First-principles data

According to r2SCAN, Mn on an Al site at the Σ9 (221)[1-10] symmetric tilt grain boundary of CsCl-structured NiAl (solute on the Al site 2.3 Å away from the interface plane, boundary area of 0.74 nm² per solute atom) (remark: not checked against measurements) has a solute binding energy relative to a substitutional site in bulk NiAl, negative if bound of 0.05 eV.